First-principles data

ordered Mg0.5Cd0.5Se [P4/mmm, No. 123]
functional: WC
lowest q = 0 optical phonon frequency ν_opt (minus sign if imaginary): 48.97 cm⁻¹

B3KS5 [P1, No. 1], +2.4% [010] uniaxial strain, lateral dimensions fixed
functional: PBEsol
lowest q = 0 optical phonon frequency ν_opt (minus sign if imaginary): 63.01 cm⁻¹

CrB4 [Immm], +1.6% biaxial strain in the (001) plane, other dimensions held
functional: PET-OMAD-S (machine-learned potential)
lowest q = 0 optical phonon frequency ν_opt (minus sign if imaginary): 407.6 cm⁻¹

MoN3Ti2Zr6 [C2/m, No. 12], uniaxial strain ∥ [010]: -2%
functional: r²SCAN
lowest q = 0 optical phonon frequency ν_opt (minus sign if imaginary): 81.81 cm⁻¹

Sn3Si2C3 [Fmm2]
functional: PBEsol
lowest q = 0 optical phonon frequency ν_opt (minus sign if imaginary): 18.09 cm⁻¹

CoGa5La [P4/mmm, No. 123]
functional: PET-OMat-S (machine-learned potential)
lowest q = 0 optical phonon frequency ν_opt (minus sign if imaginary): 61.65 cm⁻¹

CuCNS [P63mc]
functional: r²SCAN
lowest q = 0 optical phonon frequency ν_opt (minus sign if imaginary): 30.87 cm⁻¹

Cu3Hf2Rh [P4mm, No. 99]
functional: PET-OMat-S (machine-learned potential)
lowest q = 0 optical phonon frequency ν_opt (minus sign if imaginary): 72.96 cm⁻¹

ordered Ti2Mo0.5W0.5C2 [Pm, No. 6], -0.75% equibiaxial strain in (001)
functional: r²SCAN
lowest q = 0 optical phonon frequency ν_opt (minus sign if imaginary): 131.5 cm⁻¹

ordered In0.4Ga0.2Al0.4Sb [Imm2, No. 44]
functional: PET-MAD-S 1.6+D3(BJ) (machine-learned potential)
lowest q = 0 optical phonon frequency ν_opt (minus sign if imaginary): 35.39 cm⁻¹
average lattice thermal conductivity at 300 K: 11.65 W/m·K
lattice thermal conductivity (κ_xx + κ_yy + κ_zz)/3 at 300 K with one isotope per element: 11.72 W/m·K

Ti4ZrRh [P4/mmm]
functional: PET-OMat-S (machine-learned potential)
lowest q = 0 optical phonon frequency ν_opt (minus sign if imaginary): 82.37 cm⁻¹

F8SiSr2 [C2/m, No. 12], uniaxial strain ∥ [001]: +1%
functional: HSE06
lowest q = 0 optical phonon frequency ν_opt (minus sign if imaginary): 80.85 cm⁻¹